First-principles data

| Crystal | Space group | Case | Method | Remark | Result |
|---|---|---|---|---|---|
| Ir3Sn4 | - | film with its surfaces parallel to the (10-11) planes, about 7 Å thick, with Ge for the outermost Sn | DFT (PBEsol) | doubtful | density of states within about 0.2 eV of the Fermi level 0.458 states/eV per atom |
| BeZnS2 | Cm | (11-20) facet, 5.4 Å film | hybrid DFT (HSE06) | - | electron affinity 3.5 eV |
| Hf2FeCu | Fm-3m | (110) surface, 4.5 Å film | r2SCAN+rVV10 | doubtful: it includes the strain energy of another functional's geometry | surface energy 2.1 J/m² |
| TiMnS4 | P2/m | ultrathin sheet, 2 layers | BEEF-vdW | - | work function 6.1 eV |
| Ge7Si5C2 | R3m | point defect Vac_Si^0 (next to 4 Ge), 42-atom cell, from the pure elements | DFT-LDA | doubtful: it includes the strain energy of another functional's geometry | defect formation energy 1.4 eV |
| PtNiO2 | R-3m | (11-20) facet, 4.3 Å film | PBEsol+DMFT | not the ground state | largest lasting moment of a d shell in the paramagnet 1.767 μB; largest instantaneous moment of a d shell 1.848 μB |
| CoNi4Si10 | I4/m | - | SevenNet-l3i5 (machine-learned potential) | - | energy of formation -0.4 eV per atom |
| CaPb2Te3 | P-3m1 | (11-20) facet, 11.3 Å film | DFT (r2SCAN) | - | ionization potential 4.7 eV |
| orthorhombic Ta3N5 | - | vanadium substitutional on tantalum (site 2 of 2), 1 in 18 | TASK | - | theoretical widest gap near the Fermi level 1.648 eV; theoretical gap between filled and empty levels 1.648 eV |
| Zr3CN2 | P-6m2 | point defect F_N (site 1 of 2), 1 in 12 | DFT (PBEsol) | doubtful: the average over energy may be far from the value at the Fermi level itself, and can even change the other way | density of states within about 0.4 eV of the Fermi level 0.272 states/eV per atom |
| NiPtCu12 | P-1 | - | DFT (PBEsol) | - | longitudinal speed of sound in a polycrystal 5.011 km/s; transverse speed of sound in a polycrystal 2.422 km/s; elastic Debye temperature 358.6 K |
| MgLaIrGe2 | I-4m2 | (100) surface, 8.3 Å film | rev-vdW-DF2 | - | theoretical band gap 0.0 eV |